{"compound": "Lu6Ni2Sn", "space_group": "Immm", "system": "r2SCAN structure, axes a < b < c", "method": "LAK + Boltzmann transport with a constant relaxation time", "remark": "the same calculation in r2SCAN missed its lab check on Hall coefficients for a constant mean free path", "ordinary weak-field Hall coefficient at 295 K (negative if electron-like) (field along a) [×10⁻¹⁰ m³/C]": -3.90, "ordinary weak-field Hall coefficient at 295 K (negative if electron-like) (field along b) [×10⁻¹⁰ m³/C]": 8.77, "ordinary weak-field Hall coefficient at 295 K (negative if electron-like) (field along c) [×10⁻¹⁰ m³/C]": 7.10, "ordinary weak-field Hall coefficient at 295 K (negative if electron-like) (averaged over directions) [×10⁻¹⁰ m³/C]": 3.99}
{"compound": "hexagonal Ir3LuB2", "space_group": "P6/mmm, hexagonal", "system": "r2SCAN structure", "method": "LAK + Boltzmann transport with a constant relaxation time", "remark": "the same calculation in r2SCAN missed its lab check on Hall coefficients for a constant mean free path; the mean Hall coefficient's sign depends on the scattering that is assumed; so anisotropic that a polycrystal's value can lie far from the mean", "ordinary weak-field Hall coefficient at 295 K (negative if electron-like) (field along a) [×10⁻¹⁰ m³/C]": 3.17, "ordinary weak-field Hall coefficient at 295 K (negative if electron-like) (field along c) [×10⁻¹⁰ m³/C]": -4.98, "ordinary weak-field Hall coefficient at 295 K (negative if electron-like) (averaged over directions) [×10⁻¹⁰ m³/C]": 0.456}
{"compound": "orthorhombic PtTaTe5", "space_group": "Cmcm, orthorhombic", "system": "r2SCAN structure, axes a < b < c", "method": "HSE06 + Boltzmann transport with a constant mean free path", "remark": "the same calculation in r2SCAN missed its lab check; without dispersion, so weakly bound layers or chains may lie too far apart; so anisotropic that a polycrystal's value can lie far from the mean; numerically unsure, as it hardly conducts in one direction", "ordinary weak-field Hall coefficient at 295 K (negative if electron-like) (field along a) [×10⁻¹⁰ m³/C]": 59.3, "ordinary weak-field Hall coefficient at 295 K (negative if electron-like) (field along b) [×10⁻¹⁰ m³/C]": 7.29, "ordinary weak-field Hall coefficient at 295 K (negative if electron-like) (field along c) [×10⁻¹⁰ m³/C]": 9.77, "ordinary weak-field Hall coefficient at 295 K (negative if electron-like) (averaged over directions) [×10⁻¹⁰ m³/C]": 25.4}
{"compound": "monoclinic Cu4Bi7S12", "space_group": "C2/m, monoclinic", "system": "r2SCAN structure, axes b < c < a", "method": "r2SCAN with spin–orbit coupling + Boltzmann transport with a constant relaxation time", "remark": "the same calculation in r2SCAN missed its lab check on Hall coefficients for a constant mean free path; a component's sign depends on the scattering that is assumed; so anisotropic that a polycrystal's value can lie far from the mean", "ordinary weak-field Hall coefficient at 295 K (negative if electron-like) (averaged over directions) [×10⁻¹⁰ m³/C]": -22.2}
{"compound": "cubic Cd3Y", "space_group": "Fm-3m, cubic", "system": "r2SCAN structure", "method": "HSE06 + Boltzmann transport with a constant mean free path", "remark": "the same calculation in r2SCAN missed its lab check", "ordinary weak-field Hall coefficient at 295 K (negative if electron-like) [×10⁻¹⁰ m³/C]": -4.23}
{"compound": "tetragonal Pb3Sr2", "space_group": "P4/mbm, tetragonal", "system": "r2SCAN structure", "method": "LAK + Boltzmann transport with a constant mean free path", "remark": "the same calculation in r2SCAN missed its lab check", "ordinary weak-field Hall coefficient at 295 K (negative if electron-like) (field along a) [×10⁻¹⁰ m³/C]": 1.34, "ordinary weak-field Hall coefficient at 295 K (negative if electron-like) (field along c) [×10⁻¹⁰ m³/C]": 10.3, "ordinary weak-field Hall coefficient at 295 K (negative if electron-like) (averaged over directions) [×10⁻¹⁰ m³/C]": 4.33}
{"compound": "HfRh3B", "space_group": "Pm-3m", "system": "r2SCAN structure", "method": "r2SCAN + Boltzmann transport with a constant mean free path", "remark": "this method missed its lab check; its Fermi surface is small, so slight doping could change this greatly; it has a gap, or nearly one, in some functional, so may be no metal; the mean Hall coefficient's sign depends on the scattering that is assumed; the bands' parts of the mean Hall coefficient nearly cancel, so unequal scattering could change even its sign", "ordinary weak-field Hall coefficient at 295 K (negative if electron-like) [×10⁻¹⁰ m³/C]": -160}
{"compound": "rhombohedral Al4Zr2C5", "space_group": "R-3m, rhombohedral", "system": "r2SCAN structure", "method": "HSE06 + Boltzmann transport with a constant mean free path", "remark": "the same calculation in r2SCAN missed its lab check; so anisotropic that a polycrystal's value can lie far from the mean", "ordinary weak-field Hall coefficient at 295 K (negative if electron-like) (field along a) [×10⁻¹⁰ m³/C]": 19.3, "ordinary weak-field Hall coefficient at 295 K (negative if electron-like) (field along c) [×10⁻¹⁰ m³/C]": -7.87, "ordinary weak-field Hall coefficient at 295 K (negative if electron-like) (averaged over directions) [×10⁻¹⁰ m³/C]": 10.3}
{"compound": "orthorhombic ZnPd2", "space_group": "Pnma, orthorhombic", "system": "r2SCAN structure, axes b < a < c", "method": "LAK + Boltzmann transport with a constant mean free path", "remark": "the same calculation in r2SCAN missed its lab check", "ordinary weak-field Hall coefficient at 295 K (negative if electron-like) (field along a) [×10⁻¹⁰ m³/C]": -5.54, "ordinary weak-field Hall coefficient at 295 K (negative if electron-like) (field along b) [×10⁻¹⁰ m³/C]": -1.87, "ordinary weak-field Hall coefficient at 295 K (negative if electron-like) (field along c) [×10⁻¹⁰ m³/C]": 0.874, "ordinary weak-field Hall coefficient at 295 K (negative if electron-like) (averaged over directions) [×10⁻¹⁰ m³/C]": -2.18}
{"compound": "tetragonal Ag2LaSi2", "space_group": "I4/mmm, tetragonal", "system": "r2SCAN structure", "method": "HSE06 + Boltzmann transport with a constant relaxation time", "remark": "the same calculation in r2SCAN missed its lab check on Hall coefficients for a constant mean free path", "ordinary weak-field Hall coefficient at 295 K (negative if electron-like) (field along a) [×10⁻¹⁰ m³/C]": 2.06, "ordinary weak-field Hall coefficient at 295 K (negative if electron-like) (field along c) [×10⁻¹⁰ m³/C]": 0.053, "ordinary weak-field Hall coefficient at 295 K (negative if electron-like) (averaged over directions) [×10⁻¹⁰ m³/C]": 1.39}
{"compound": "rhombohedral Hg", "space_group": "R-3m, rhombohedral", "system": "r2SCAN structure", "method": "PBEsol + Boltzmann transport with a constant mean free path", "remark": "the same calculation in r2SCAN missed its lab check; the lattice has imaginary phonons at 295 K in one or more functionals", "ordinary weak-field Hall coefficient at 295 K (negative if electron-like) (field along a) [×10⁻¹⁰ m³/C]": -0.949, "ordinary weak-field Hall coefficient at 295 K (negative if electron-like) (field along c) [×10⁻¹⁰ m³/C]": -0.753, "ordinary weak-field Hall coefficient at 295 K (negative if electron-like) (averaged over directions) [×10⁻¹⁰ m³/C]": -0.884}
{"compound": "tetragonal HfSiTe", "space_group": "P4/nmm, tetragonal", "system": "r2SCAN structure", "method": "HSE06 + Boltzmann transport with a constant mean free path", "remark": "the same calculation in r2SCAN missed its lab check; without dispersion, so weakly bound layers or chains may lie too far apart; so anisotropic that a polycrystal's value can lie far from the mean", "ordinary weak-field Hall coefficient at 295 K (negative if electron-like) (field along a) [×10⁻¹⁰ m³/C]": -9.90, "ordinary weak-field Hall coefficient at 295 K (negative if electron-like) (field along c) [×10⁻¹⁰ m³/C]": 0.566, "ordinary weak-field Hall coefficient at 295 K (negative if electron-like) (averaged over directions) [×10⁻¹⁰ m³/C]": -6.41}
{"compound": "hexagonal InAuLu", "space_group": "P-62m, hexagonal", "system": "r2SCAN structure", "method": "r2SCAN with spin–orbit coupling + Boltzmann transport with a constant relaxation time", "remark": "the same calculation in r2SCAN missed its lab check on Hall coefficients for a constant mean free path; so anisotropic that a polycrystal's value can lie far from the mean", "ordinary weak-field Hall coefficient at 295 K (negative if electron-like) (field along a) [×10⁻¹⁰ m³/C]": 1.50, "ordinary weak-field Hall coefficient at 295 K (negative if electron-like) (field along c) [×10⁻¹⁰ m³/C]": 52.1, "ordinary weak-field Hall coefficient at 295 K (negative if electron-like) (averaged over directions) [×10⁻¹⁰ m³/C]": 18.4}
{"compound": "hexagonal AgScGe", "space_group": "P-62m, hexagonal", "system": "r2SCAN structure", "method": "PBEsol + Boltzmann transport with a constant relaxation time", "remark": "the same calculation in r2SCAN missed its lab check on Hall coefficients for a constant mean free path; the mean Hall coefficient's sign depends on the scattering that is assumed; so anisotropic that a polycrystal's value can lie far from the mean", "ordinary weak-field Hall coefficient at 295 K (negative if electron-like) (field along a) [×10⁻¹⁰ m³/C]": -11.0, "ordinary weak-field Hall coefficient at 295 K (negative if electron-like) (field along c) [×10⁻¹⁰ m³/C]": 68.2, "ordinary weak-field Hall coefficient at 295 K (negative if electron-like) (averaged over directions) [×10⁻¹⁰ m³/C]": 15.4}
{"compound": "hexagonal PbPdY", "space_group": "P-62m, hexagonal", "system": "r2SCAN structure", "method": "r2SCAN with spin–orbit coupling + Boltzmann transport with a constant mean free path", "remark": "the same calculation in r2SCAN missed its lab check; so anisotropic that a polycrystal's value can lie far from the mean", "ordinary weak-field Hall coefficient at 295 K (negative if electron-like) (field along a) [×10⁻¹⁰ m³/C]": -1.53, "ordinary weak-field Hall coefficient at 295 K (negative if electron-like) (field along c) [×10⁻¹⁰ m³/C]": 19.9, "ordinary weak-field Hall coefficient at 295 K (negative if electron-like) (averaged over directions) [×10⁻¹⁰ m³/C]": 5.63}
{"compound": "orthorhombic GaPd2Y", "space_group": "Pnma, orthorhombic", "system": "r2SCAN structure, axes c < b < a", "method": "r2SCAN + Boltzmann transport with a constant mean free path", "remark": "this method missed its lab check", "ordinary weak-field Hall coefficient at 295 K (negative if electron-like) (field along a) [×10⁻¹⁰ m³/C]": 1.46, "ordinary weak-field Hall coefficient at 295 K (negative if electron-like) (field along b) [×10⁻¹⁰ m³/C]": 3.53, "ordinary weak-field Hall coefficient at 295 K (negative if electron-like) (field along c) [×10⁻¹⁰ m³/C]": 3.79, "ordinary weak-field Hall coefficient at 295 K (negative if electron-like) (averaged over directions) [×10⁻¹⁰ m³/C]": 2.93}